Calculated properties

compound & symmetry & system & functional & remark & result \\
\hline
cubic Y$_{2}$O$_{3}$ & - & H at an interstitial site neighboring an O self-interstitial, charge -1, C1 symmetry, local vibrational mode: the 3rd highest of 5, a bend or wag of H across its bond to O & r2SCAN & - & harmonic wavenumber 772 cm^-1; harmonic LVM frequency with the defect's ¹⁶O replaced by ¹⁸O 769 cm^-1; harmonic vibrational frequency with one ¹⁶O atom 2.44 Å from the defect's O replaced by ¹⁸O 770 cm^-1 \\
H-capped diamond(111), each top C atom bonded to exactly one H & - & ordered monolayer of the alkene C8H8 (C-H* + R-CH=CH2 → C-CH2CH2R*, R = phenyl), grafting density 3.65 molecules/nm², 1 per simulation cell & rev-vdW-DF2 & this kind of calculation missed its lab check; such tilts were far too large & inclination of the molecular tails to the surface normal 32 deg \\
baddeleyite (ZrO$_{2}$) & - & Ga atom occupying a Zr lattice site, charge +1, spin 1, about C1 symmetry, nucleus: Zr with 7 O at 2.06 to 2.27 Å, 3.72 Å from the atom with the most spin & HSE06 & a lower, rearranged state exists; the isotropic part is numerically unsure by about 3 MHz; the isotropic part lacks core polarization & a$_{iso}$(⁹¹Zr) 6.90 MHz \\
GaAs & - & Li at an interstitial site, charge +1, Td symmetry, local vibrational mode: the only one, 3-fold degenerate & r2SCAN & - & harmonic frequency shift on replacing the defect's ⁷Li with ⁶Li 26.5 cm^-1 \\
B-Nb$_{2}$O$_{5}$ & - & Re atom occupying a Nb lattice site & DD-RSH-CAM & a charge may not be stable & no-phonon line energy for hole trapping by the defect in charge state +1 2.96 eV; Franck–Condon relaxation energy on hole trapping by the +1 charge state 1.23 eV; mean energy of the phonons coupled to hole capture by a centre of charge +1 83 meV; lower-bound estimate of the Huang–Rhys parameter S for hole trapping in charge state +1 14.8; classical activation energy for non-radiative capture of a hole by the defect with charge +1 0.60 eV; emission peak energy for radiative hole capture in charge state +1 1.73 eV \\
Al$_{3}$O$_{3}$N in non-crystalline form & - & reaction Al-O + H2 → Al-H + H-O of one molecule with one Al-O bond, one site selected as typical, initial bond length 1.84 Å, attacked Al linked to 3 O and 1 N, leaving-group O to 3 Al at 112° and 141° to the bond being broken & r²SCAN+rVV10 & a learned potential made the glass; other bonds change too; the molecule falls apart with no barrier & zero-point contribution to the energy of reaction (referenced to the isolated molecule and pristine glass) 0.28 eV \\
beta-Ga$_{2}$O$_{3}$ & C2/m & vanadium atom occupying a Ga lattice site, lowest-energy structure taken separately for each charge & HSE06 & the supercell may bias an open shell's anisotropy; not checked against measurements & rate of change of the formation energy with equibiaxial tensile strain in (001), charge +1, Fermi level at the top of the valence band 22 meV/%; slope of defect formation energy vs. tensile strain, uniaxial stress along [100], charge +1, Fermi level at the valence band edge 20 meV/% \\
amorphous phase of InGaZnO$_{4}$ (3 K/ps quench) & - & Zn atom (bonded to 4 O; 2.07 Å from the defect) at an O vacancy (charge +2; the missing O was bonded to 1 Ga and 2 Zn; nearest metals Zn at 2.1 Å, Ga at 2.1 Å, Zn at 2.9 Å, In at 2.9 Å and Ga at 3.1 Å) & HSE06 on r²SCAN geometries & such values missed their lab check; a learned potential made the glass; includes a lasting rearrangement of the glass & nuclear quadrupole coupling constant C_Q of ⁶⁷Zn 17.8 MHz \\
p(2×1)-O/W(110) (0.5 ML, threefold hollow) & - & C atom (in C3H9Si; bonded to 3 H and Si; one of 3 alike) of the adsorbed product of the step SiMe3(NMe2) → SiMe3* + NMe2*, surface coverage 0.88 nm⁻² & r²SCAN ΔSCF on r²SCAN+rVV10 geometries & its lab check passed, but had no case like this; the product may have lower forms; the hole is probably overscreened in this small cell & C 1s BE (vs. E$_{F}$, one-point calibration to experiment) 284.38 eV \\
Rh(C2H4)2Cp + PH$_{3}$ → Rh(C$_{2}$H$_{4}$)$_{2}$(PH$_{2}$) + CpH (gas phase) & - & - & PW6B95-D3(BJ)//ωB97X-D3(BJ) & the same calculation in ωB97M-V missed its lab check on transition metals' reaction enthalpies & heat of reaction ΔH at 298 K 112.3 kJ mol⁻¹ \\
reaction Rh(Me-amd)(CO)2* → Rh(Me-amd)(CO)* + CO* on Rh(111) precovered with 7.6 CO per nm² & - & 1.57 nm² cell, Me-amd: N,N'-dimethylacetamidinate & harmonic transition-state theory on RPBE//rev-vdW-DF2 & any barrier to entering the layer is left out; may be too fast, as any rise to the separated fragments isn't counted & log₁₀ of the reaction probability per gas-surface collision at 300 °C, without blocking by the layer -22.9 \\
amorphous multicomponent oxide with In, Ga and Zn cations in a mole ratio of 1:3:2 & - & O atom (neighbours Ga at 1.85 Å (which has 4 O), Ga at 1.87 Å (4 O), In at 2.13 Å (5 O)), sample 7, generated by quenching, no defect introduced, smeared by 1 eV, energy axis anchored to the peak position measured for ZnO & r²SCAN with half a core hole & such values missed their lab check; a learned potential made the glass & O K-edge absorption onset at a cross section of 0.25 Mb 532.54 eV; center of gravity of the O K-edge absorption from 528 to 548 eV 539.19 eV; energy position of peak 1 of 4 in the O K-edge X-ray absorption near-edge structure 534.2 eV; O K-edge photoabsorption peak location (no. 2 of 4) 535.7 eV; O K-edge photoabsorption peak location (no. 3 of 4) 538.0 eV; O K-edge XANES peak energy (peak 4 of 4) 542.5 eV \\
cleavage of the ring–SiI bond in cyclo[CH(SiI)CHCHCHCH]*, giving (Cp)* and SiI*, on the (010) face of NiSi terminated by Ni/Si (axes b < a < c) & - & - & r²SCAN+rVV10//rev-vdW-DF2 & the same calculation in rev-vdW-DF2 missed its lab check & reaction barrier measured from the adsorbed reactant 0.82 eV \\
the aqueous cleavage of the Si-O bond of Si(SiH3)3-OH (a cluster model of silicon) by acid hydrolysis with H3O⁺ & - & 3 further explicit waters, etchant at 1 mol/L, associative path & DLPNO-CCSD(T)/CBS//B3LYP-D4 plus ωB97M-V/SMD solvation & this method missed its lab check; no saddle was found, so a constrained structure stands in for it; probably too high, as the hydronium must stay beside the bond & Gibbs free energy of TS2 (Si–O bond cleavage) relative to the separated reactants at 25 °C 81.5 kJ mol⁻¹ \\
product complex of the gas-phase protolysis Nb(N(CH3)2)5 + CH3CH(CH3)OH → Nb(CH3CH(CH3)O)(N(CH3)2)4 + HN(CH3)2 & - & spin multiplicity 1 & r²SCAN-D4//ωB97X-D3(BJ) & not checked against measurements & enthalpy relative to the separated reactants at 298 K -101.4 kJ mol⁻¹ \\
isolated slab with 6 metal-atom layers built from bulk P21/c ZrO$_{2}$ in the (111) orientation & - & unpassivated, 1 Al on Zr sites plus 1 interstitial H per 49 Å² surface cell, dopants in the top cation layer & PBEsol on r²SCAN+rVV10 geometries & the same calculation in r2SCAN+rVV10 missed its lab check; includes a lasting rearrangement of the host & ΔE$_{seg}$ vs. mid-slab site (< 0 if segregation is favored) -0.900 eV per Al \\
the reaction CHCHC* → CCHC* + H* on Si-terminated HfSi(210) (axes b < c < a) & - & - & rev-vdW-DF2 & not checked against measurements & ΔE$_{rxn}$ (species adsorbed separately) 0.61 eV \\
hexagonal La$_{2}$O$_{3}$ & P-3m1 & C atom occupying a La lattice site, total spin moment of 1 μB in the -2 charge state and 2 μB in the -3 charge state, with a metastable structure in the -3 charge state & r2SCAN & it has rearranged away from the named sites; one charge is never the lowest (negative U); the same atoms are lower as another defect & generalized coordinate change ΔQ, charge states -2/-3 3.01 amu^½ Å; maximum atomic displacement between charge states -2 and -3 0.26 angstrom \\
HF-induced splitting of Si(OH)$_{2}$F-OSiH$_{3}$ (SiO$_{2}$ model cluster) at its Si–O bond under aqueous conditions & - & with 4 extra explicit water molecules and 1 M etchant, via an associative route & DLPNO-CCSD(T)/CBS//B3LYP-D4 plus ωB97M-V/SMD solvation & this method missed its lab check & activation free energy at 25 °C (largest rise from the reactants or any earlier minimum) 48.7 kJ mol⁻¹; log10 k (Eyring, per bond, k in s⁻¹, 25 °C, 1 M etchant) 4.3 \\
reaction Al(iPr-amd)(CH3)* → Al(iPr-amd)* + CH3* on Al/Cu-terminated η2-CuAl(001) (axes b < c < a) & - & iPr-amd: N,N'-diisopropylacetamidinate & optB88-vdW//rev-vdW-DF2 & this method puts whole depositions too far uphill & ΔE$_{rxn}$ (species adsorbed separately) 0.70 eV \\
4H-SiC & P63mc & Sc on Si's site next to vanadium (V, which isn't a vacancy) on Si's site, 4H polytype, charge -1, spin 1/2, on the quasi-cubic site of Si and the quasi-cubic site of Si, about C1 symmetry, nucleus: Si with 4 C at 1.82 to 1.89 Å, 3.14 Å from the atom with the most spin & HSE06 & - & N↑ − N↓ in the atom's Voronoi cell 0.009 electrons; spin-up minus spin-down s occupation in the atom's PAW sphere 0.003 electrons; p-projected spin magnetization within the atom's PAW sphere 0.006 electrons; atomic d spin population ρ$_{d}$ (PAW sphere) -0.001 electrons \\
clean Mo(110) surface & - & C atom (bonded to H and 2 C, and to 2 Mo of the surface; one of 2 alike) of intact adsorbed CpH, surface coverage 0.89 nm⁻² & r²SCAN on r²SCAN+rVV10 geometries & - & ground-state Bader charge of C -0.33 e; Q$_{Bader}$ of C (final state, incl. core-hole charge) -1.19 e; gain in QTAIM electron population of the adsorbate due to the core hole (exaggerates the charge transfer) 0.75 \\
N vacancy plus F close to the interface between Si$_{3}$N$_{4}$ and a polar face of Al$_{0.25}$Ga$_{0.75}$N & - & 1.4 Å into Al$_{0.25}$Ga$_{0.75}$N from its metal-face (0001) plane, which forms interface 1 with Si$_{3}$N$_{4}$ & HISS & one site in one model; a metastable level in HSE06; the same calculation in HSE06 missed its lab check & energy of the +2/+1 transition level relative to the valence-band edge of Al$_{0.25}$Ga$_{0.75}$N 3.65 eV; energy of the +1/0 transition level relative to the valence-band edge of Al$_{0.25}$Ga$_{0.75}$N 2.95 eV \\
clean β-Si$_{3}$N$_{4}$(0001) slab & - & reacted F2 (split into 2 × F (on Si)), surface coverage 0.67 nm⁻² & r²SCAN on r²SCAN+rVV10 geometries & the surface is metastable, as it has a lower form; other products may be lower & vacuum-level shift upon adsorption (vs. the adsorbate-free surface) 0.39 eV \\
interstitial H near the GeO$_{2}$/Ge(001) interface & - & z = 1.9 Å into a-GeO$_{2}$ (z = 0 at interface 2), nearest bonded atoms 1 O at q = +1 and 1 Ge at q = -1 & HSE06 & one site in one model & net magnetic moment (spin only) in charge state +1 0.00 Bohr magnetons; nearest-neighbor distance of the H atom, to O, charge state +1 0.982 angstrom; atomic charge of H in the intrinsic atomic orbital basis, charge state +1 0.39 e \\
VN & P-6m2 & Pd diffusing interstitially & r2SCAN & - & Bader charge on Pd in the most stable configuration 0.17 e; magnetic moment of the palladium atom in the minimum-energy configuration 0 Bohr magnetons; ΔV$_{rel}$ (ground state) 23.1 Å³; minimum Pd-N distance in the ground state 1.96 angstrom; minimum Pd-V distance in the ground state 2.14 angstrom \\
GaN/Si$_{3}$N$_{4}$ heterostructure formed on the polar surfaces of GaN & - & N dangling bond (backed by two Si and one Ga) (charge +1; 1.4 Å into the amorphous Si3N4 from the interface at the Ga face (0001) of GaN; nearest its centre are N at 0.0 Å, N at 1.5 Å and Si at 1.9 Å) in a stack & PBEsol on HSE06 geometries & atoms' shifts narrowly missed their lab check; one small model of the interface & initial-state N 1s BE with the defect minus that without it, for one atom 0.0 Å from the defect center 2.28 eV; initial-state N 1s BE with the defect minus that without it, for one atom 1.5 Å from the defect center 3.47 eV; defect-induced initial-state Si 2p binding-energy shift for one atom 1.9 Å from the defect center (lower-valued of 2 site types at that distance) 0.43 eV; defect-induced Si 2p BE shift without final-state effects (one atom 1.9 Å from the defect center, higher signed value of the 2 site types there) 0.58 eV; initial-state Ga 2p BE with the defect minus that without it, for one atom 2.1 Å from the defect center 0.57 eV; initial-state Si 2p BE with the defect minus that without it, for one atom 2.8 Å from the defect center 0.85 eV \\
three-Si-backbonded C dangling bond plus OH near the interface between SiO$_{2}$ and the polar faces of 4H-SiC & - & interface 2 (SiO$_{2}$ on the carbon face, (000-1), of 4H-SiC), 0.9 Å into the 4H-SiC & r2SCAN & one site in one model; its depth differs with its charge; this method missed its lab check & O-H bond length, charge state 0 0.979 angstrom; harmonic O-H stretch wavenumber, charge state 0 3335 cm^-1; anharmonic O-H stretch vibration wavenumber, q = 0 3032 cm^-1; harmonic O–D stretching frequency, charge state 0 2428 cm^-1; anharmonic stretch wavenumber of the O-D bond, charge 0 2268 cm^-1 \\
ZnTe & - & Ir atom occupying a Zn lattice site & HSE06 & - & spectral width of the emission at T = 300 K (h⁺ capture, initial q = -1) 0.33 eV \\
the reaction Ru(chd)(CO)3* → Ru(chd)(CO)2* + CO* on Al-terminated RuAl(100) precovered with 14.9 Al per nm² & - & 1.61 nm² cell, chd: 1,3-cyclohexadiene & rev-vdW-DF2 & this method missed its lab check on clean surfaces' barriers; the saddle has no imaginary mode on a rigid slab; the layer is metastable; it binds differently on the clean surface & change in transition-state energy from the clean surface, with both energies relative to the gas -0.05 eV \\
the aqueous cleavage of the Si-Ge bond of Si(OH)-Ge at a corner of a ten-atom cage cut from silicon and capped with H, as on a (111) face, with Si elsewhere (a cluster model of SiGe) by HF & - & 3 further explicit waters, etchant at 1 mol/L, associative path & ωB97M-V/C-PCM//B3LYP-D4 & this method missed its lab check & reactant-complex free energy at 25 °C, referenced to the free reactants 22.2 kJ mol⁻¹; ΔG‡(TS1) relative to separated reactants (Si–F formation + 2 H transfers, 25 °C) 70.6 kJ mol⁻¹; relative free energy ΔG of the adduct IM1 at 25 °C (separated reactants taken as zero) 60.9 kJ mol⁻¹; Gibbs free energy change at 25 °C from the separated reactants to the second intermediate, with the bond broken and a new group bonded to the central atom 67.8 kJ mol⁻¹; product-complex free energy at 25 °C, referenced to the free reactants -46.1 kJ mol⁻¹ \\
HfSiO$_{4}$ & I4$_{1}$/amd & Mn atom occupying a Hf lattice site, charge 0, spin 3/2, about C2v symmetry, nucleus: O with 1 Si at 1.64 Å, 1 Mn at 1.91 Å and 1 Hf at 2.19 Å, 1.91 Å from the atom with the most spin, mean of 2 alike & r²SCAN on HSE06 geometries & in a test radical the isotropic part was over 25% off the all-electron value & ¹⁷O A$_{iso}$ 0.67 MHz; ¹⁷O anisotropic HFCC A$_{aniso}$ (A∥ = A$_{iso}$ + 2A_aniso) 3.79 MHz \\